formula & space group & system & theory & remark & result \\
\hline
(101̄0) NiAs-type IrSn surface & - & - & the study of adsorption in HSE06 (starting from r2SCAN's structures) & - & DFT-HSE06 adsorption energy of atomic hydrogen -0.83 eV; ΔE_ads(CO) at the HSE06 level -1.99 eV; difference in adsorption energy (H minus CO) at the HSE06 level 1.16 eV \\
(011̄2) trigonal TiV₄MoO₉ surface & P321 & - & the study of adsorption in HSE06 (starting from r2SCAN's structures) & on one of two sides that nearly tie & DFT-HSE06 adsorption energy of atomic hydrogen -0.20 eV \\
(100) triclinic MgMo₉Zn₇Al₁₈Ge surface & P1 & - & the study of adsorption in HSE06 (starting from r2SCAN's structures) & on one of two sides that nearly tie & DFT-HSE06 adsorption energy of atomic hydrogen -0.72 eV; ΔΔE_ads(H − N) from HSE06 hybrid DFT 0.50 eV \\
shandite-type Ni3Sn2S2 & R-3m & (0001) surface & the study of adsorption in HSE06 (starting from r2SCAN's structures) & - & DFT-HSE06 adsorption energy of atomic hydrogen 0.04 eV; ΔE_ads(CO) at the HSE06 level -0.52 eV; difference in adsorption energy (H minus CO) at the HSE06 level 0.56 eV \\
Ni5CuGe2 & I4/mmm & (101) surface & the study of adsorption in HSE06 (starting from r2SCAN's structures) & on one of two sides that nearly tie & DFT-HSE06 adsorption energy of atomic hydrogen -0.95 eV; ΔE_ads(CH₃) at the HSE06 level 0.34 eV; difference in adsorption energy (H minus CH₃) at the HSE06 level -1.29 eV \\
(001) tetragonal MoAlSi surface & I4mm & - & the study of adsorption in HSE06 (starting from r2SCAN's structures) & - & DFT-HSE06 adsorption energy of atomic hydrogen -0.86 eV; DFT-HSE06 adsorption energy of atomic nitrogen -1.26 eV; ΔΔE_ads(H − N) from HSE06 hybrid DFT 0.40 eV \\
(001) orthorhombic Ba₄SiTeSe surface & I2₁2₁2₁ & slab: large & the study of adsorption in HSE06 (starting from r2SCAN+rVV10's structures) & at this coverage & DFT-HSE06 adsorption energy of atomic hydrogen -0.41 eV \\
ZnTa4S8 & P63/mmc & (0001) surface & the study of adsorption in HSE06 (starting from r2SCAN's structures) & - & DFT-HSE06 adsorption energy of atomic hydrogen -0.66 eV \\
(001) orthorhombic Ta₂Ru₈Al₇Ge surface & Amm2 & - & the study of adsorption in HSE06 (starting from r2SCAN's structures) & - & DFT-HSE06 adsorption energy of atomic hydrogen -0.56 eV \\
(112) tetragonal nickel monoboride surface & P4₂/nmc & - & the study of adsorption in HSE06 (starting from r2SCAN's structures) & - & DFT-HSE06 adsorption energy of atomic hydrogen -0.49 eV; ΔE_ads(CO) at the HSE06 level -1.17 eV; difference in adsorption energy (H minus CO) at the HSE06 level 0.68 eV \\
(0001) rhombohedral Hf₃Tl₂C₂ surface & R3̄m & - & the study of adsorption in HSE06 (starting from r2SCAN's structures) & - & DFT-HSE06 adsorption energy of atomic hydrogen 0.32 eV \\
(010) orthorhombic nickel monophosphide surface & Pbca & - & the study of adsorption in HSE06 (starting from r2SCAN's structures) & - & DFT-HSE06 adsorption energy of atomic hydrogen -0.47 eV; ΔE_ads(CO) at the HSE06 level -0.80 eV; difference in adsorption energy (H minus CO) at the HSE06 level 0.34 eV \\
(010) monoclinic Al₃IrS₆ surface & Cc & slab: large & the study of adsorption in HSE06 (starting from r2SCAN+rVV10's structures) & - & DFT-HSE06 adsorption energy of atomic hydrogen 0.11 eV \\
(0001) trigonal HfGe₂N₄ surface & P3̄m1 & slab: large & the study of adsorption in HSE06 (starting from r2SCAN's structures) & at this coverage & DFT-HSE06 adsorption energy of atomic hydrogen 0.58 eV \\
(001) monoclinic Hf₁₇Ge₁₈ surface & P2₁ & - & the study of adsorption in HSE06 (starting from r2SCAN's structures) & - & DFT-HSE06 adsorption energy of atomic hydrogen -0.56 eV; DFT-HSE06 adsorption energy of atomic nitrogen -1.09 eV; ΔΔE_ads(H − N) from HSE06 hybrid DFT 0.52 eV \\
(0001) trigonal RhTi₄Se₈ surface & P3̄m1 & - & the study of adsorption in HSE06 (starting from r2SCAN's structures) & - & DFT-HSE06 adsorption energy of atomic hydrogen -0.17 eV \\
(110) tetragonal Hf₅Ge₄ surface & P4₁2₁2 & - & the study of adsorption in HSE06 (starting from r2SCAN's structures) & - & DFT-HSE06 adsorption energy of atomic hydrogen -1.43 eV; DFT-HSE06 adsorption energy of atomic nitrogen -3.02 eV; ΔΔE_ads(H − N) from HSE06 hybrid DFT 1.59 eV \\
(112̄0) rhombohedral KSnP surface & R3m & slab: large & the study of adsorption in HSE06 (starting from r2SCAN's structures) & - & DFT-HSE06 adsorption energy of atomic hydrogen -0.77 eV \\
(100) monoclinic KPbBiTeO₆ surface & P2₁ & slab: large & the study of adsorption in HSE06 (starting from r2SCAN's structures) & at this coverage & DFT-HSE06 adsorption energy of atomic hydrogen -0.26 eV \\
(101) orthorhombic strontium zinc oxide surface & Pnma & - & the study of adsorption in HSE06 (starting from r2SCAN's structures) & - & DFT-HSE06 adsorption energy of atomic hydrogen 0.36 eV \\
(010) monoclinic Ga₂TaSbO₈ surface & C2/c & - & the study of adsorption in HSE06 (starting from r2SCAN's structures) & - & DFT-HSE06 adsorption energy of atomic hydrogen -0.69 eV \\
(131) monoclinic Nb₅N₆ surface & C2/m & - & the study of adsorption in HSE06 (starting from r2SCAN's structures) & - & DFT-HSE06 adsorption energy of atomic hydrogen -0.17 eV \\
(102) tetragonal CdGa₂SiP₄ surface & I4̄2m & slab: large & the study of adsorption in HSE06 (starting from r2SCAN's structures) & - & DFT-HSE06 adsorption energy of atomic hydrogen -0.18 eV \\
Hf2In2C & R-3m & (0001) surface & the study of adsorption in HSE06 (starting from r2SCAN's structures) & - & DFT-HSE06 adsorption energy of atomic hydrogen 0.26 eV \\